Simulation summary

When LiSbTe₂ (space group R-3m) is calculated with LAK, the calculated LAK meta-GGA bandgap E_g is 0.95 eV.